Within HSE12s, Ag3Cu7 (110) [Pmmm, No. 47] (thickness t = 8.1 Å) (remark: doubtful) is found to have a mean density of states in a window of roughly ±0.2 eV centred on E_F of 0.255 states/eV per atom.
Within AM05, BaCa6 (11-20) [R-3, No. 148] (thickness t = 8.2 Å) is found to have an E_surf of 0.7 J/m².
A (101) film of Mg3AuAg2 (about 9 Å thick ({310} on the underlying cubic axes), with Cu for the outermost Ag) was studied in DFT (PBEsol), where its calculated bandgap energy equals 0.0 eV.
Within HSE06 hybrid DFT, Cl2KTl (11-20) [R3m, No. 160] (thickness t = 10.8 Å) is found to have an E_surf of 0.2 J/m².